LAK on r2SCAN geometries gives an O atom (neighbours Ga at 1.82 Å (which has 4 O), Zn at 1.95 Å (4 O), Ga at 1.96 Å (3 O); 3.04 Å from the defect) at an O vacancy (charge 0; the missing O was bonded to 1 In and 2 Ga; nearest metals Ga at 1.5 Å, In at 1.7 Å, Ga at 2.5 Å, Zn at 3.3 Å and In at 3.4 Å) in amorphous InGaZnO4 with a low mass density of 5.53 g cm⁻³ (remark: such values missed their lab check; a learned potential made the glass) a quadrupole coupling C_Q of ¹⁷O of 4.48 MHz and a field-gradient asymmetry η of 0.48.
HSE06 on r2SCAN geometries gives an O atom (bonded to 2 In and 2 Ga; 3.43 Å from the defect) at interstitial H (charge +1; as a hydroxyl; nearest metals In at 2.6 Å, Ga at 2.8 Å, In at 2.8 Å, Ga at 3.0 Å and Ga at 3.0 Å) in a-In-Ga-O (cation ratio In:Ga = 1:1) (remark: such values missed their lab check; a learned potential made the glass) a quadrupole coupling C_Q of ¹⁷O of 1.29 MHz.
LAK on r2SCAN geometries predicts that an O atom (bonded to 1 Ga and 3 Zn; 3.24 Å from the defect) at an O vacancy holding one H (charge -1; as H on metal; the missing O was bonded to 1 In, 1 Ga and 2 Zn; nearest metals Zn at 1.4 Å, Ga at 1.6 Å, Zn at 2.3 Å, In at 2.4 Å and Ga at 3.4 Å) in amorphous oxide with a metal composition of In:Ga:Zn = 1:3:2 (remark: such values missed their lab check; a learned potential made the glass; it may ionize in a larger cell; metals trap two of the electrons, and in HSE06 such forms are almost never as stable as charge +1) has a quadrupole coupling C_Q of ¹⁷O of 2.56 MHz.
HSE06 on r2SCAN geometries gives an O atom (bonded to 1 In and 2 Ga at 1.87 to 2.39 Å) in amorphous oxide with a metal composition of In:Ga:Zn = 1:4:1 (defect-free, quenched sample 1) (remark: such values missed their lab check; a learned potential made the glass) a quadrupole coupling C_Q of ¹⁷O of 5.02 MHz.
r2SCAN meta-GGA gives an O atom (bonded to 3 In and 1 Ga at 1.97 to 2.22 Å) in a-In-Ga-O (cation ratio In:Ga = 3:1) (defect-free, quenched sample 3) (remark: such values missed their lab check; a learned potential made the glass) a quadrupole coupling C_Q of ¹⁷O of -2.90 MHz and a field-gradient asymmetry η of 0.22.
r2SCAN meta-GGA predicts that an O atom (bonded to 2 In, 1 Ga and 1 Zn; 2.86 Å from the defect) at interstitial H (charge -1; as a hydroxyl; nearest metals Ga at 2.5 Å, Ga at 2.6 Å, Zn at 2.7 Å, Zn at 2.7 Å and Zn at 3.0 Å) in amorphous oxide with a metal composition of In:Ga:Zn = 2:1:2 (remark: such values missed their lab check; a learned potential made the glass; it may ionize in a larger cell; metals trap two of the electrons, and in HSE06 such forms are almost never as stable as charge +1; includes a lasting rearrangement of the glass) has a quadrupole coupling C_Q of ¹⁷O of -1.76 MHz and a field-gradient asymmetry η of 0.30.